DFT-PBEsol predicts that Ca2AsI (No. 166) has a static dielectric constant of 12.7.
DFT-PBE gives AlB2-type ZrB2 a density of states within about 0.2 eV of the Fermi level of 0.099 states/eV per atom.
rev-vdW-DF2 gives ordered Rb0.25Li0.75I (No. 221) a hole mass (harmonic mean over directions) of 0.745 m_e.
rev-vdW-DF2 gives Ge2STe (R3m) (+0.5% biaxial strain in the (0001) plane) an electron effective mass of 0.34 electron masses.